DFT (r2SCAN) gives GaAl4N5 [R3m] (temperature: 300, grain: 20) a largest principal value of the r2SCAN BTE lattice thermal conductivity tensor at 300 K of 173.72 W/m-K, a lattice contribution to the thermal conductivity at 300 K (directional average, single isotope per element, r2SCAN + BTE) of 143.82 W/m-K, a four-phonon scattering fraction for heat-carrying modes at 300 K from the Boltzmann transport equation with r2SCAN of 2.0 %, a κ-weighted median phonon MFP (r2SCAN, BTE, 300 K) of 134.7 nm, a κ_ph,a (300 K, r2SCAN BTE) of 173.72 W/m-K and a κ_lat,b (300 K, BTE, r2SCAN) of 173.72 W/m-K. r2SCAN+U gives trigonal Au3Cr7O12 [#162] a net magnetization of 0.00 μB/atom. DFT (r2SCAN) predicts that Ti2CoCu [Fm-3m] has a calculated density of 6.52 g cm⁻³, an energy relative to competing phases of 59 meV per atom, a cohesion energy of 4.70 eV per atom and a N(E_F) of 0.43 per eV per atom. hybrid DFT (HSE06) predicts that cubic Ag3As6Ge5 [#217] has a computed E_g of 0.96 eV.